First-principles data

| formula | space group | case | functional | remark | result |
|---|---|---|---|---|---|
| MoPd₁₂Sn₃ | P4/mmm | Sb_Sn (site 1 of 2), 1 in 6 | PET-OMat-S (machine-learned potential) | - | ΔE_sub 0.55 eV |
| SrYAgSe3 | P21/m | (100) surface, 8.0 Å film | PBEsol | - | ionization potential (IP) 5.43 eV |
| Ta₂Mo | P3̄m1 | Ta_Mo (q = 0), 36-atom cell, Ta-rich | r2SCAN | - | ΔEf -0.03 eV |
| CaAuZn₃ | Cmcm | - | PBEsol | - | lowest zone-center optical phonon frequency (negative if imaginary) 41.73 cm⁻¹ |
| CdHgZn₂Se₄ | Pm | - | WC | doubtful: the gap is so narrow that the bands may be inverted | harmonic mean of the directional hole effective masses 0.090 m0 |
| ScNbP | Pnma | - | PET-OMAD-S (machine-learned potential) | - | E_form -1.12 eV per atom |
| YSc₂AlO₆ | R3 | V_Sc (q = 0) (site 2 of 2), 40-atom cell | r2SCAN+D3(BJ)-ATM | - | total spin moment per cell 3 μ_B; largest local magnetic moment (spin contribution) 0.450 μ_B |
| Nb₃Au₂ | I4/mmm | vanadium replacing Nb (next to 2 Au and 12 Nb), 1 in 15 | PET-OMat-S (machine-learned potential) | - | ΔE_sub 0.32 eV |
| LaCu₄P₃ | P4/mmm | As_P (4-fold site), 1 in 12 | LDA | - | density of states N(E) averaged over approximately EF ± 0.4 eV 0.357 states/eV per atom |
| Al₃NP₂ | P3m1 | P_Al (q = 0) (site 1 of 6), 48-atom cell, from the pure elements | PET-OMat-S (machine-learned potential) | - | ΔEf 1.83 eV |
| BeZnTe₂ | Cm | In_Zn (site 2 of 2), 1 in 8 | TASK | - | total spin moment per cell 1.009 μ_B; largest local magnetic moment (spin contribution) 0.260 μ_B |
| CoNi₂ | - | film with its surfaces parallel to the (0001) planes, about 12 Å thick ({111} on the underlying cubic axes) | r2SCAN | - | net magnetic moment μ 1.11 Bohr magnetons per atom |
| AlGaPbBr₆ | R3 | - | LDA | - | C44 7.99 GPa; frequency of the highest optical mode at Γ in the computed cell 400.4 cm⁻¹; νH 0.330 |
| AgCd₂InSe₄ | Fmm2 | - | PBEsol | - | volume 27.8 A^3/atom |
| NiGeO₃ | R3̄ | (0001) facet, 9.1 Å film | r2SCAN+rVV10 | - | ionization potential (IP) 5.42 eV |
| In₂Al₂PSb₃ | Cm | - | r2SCAN | - | effective mass of electrons 0.09 m0 |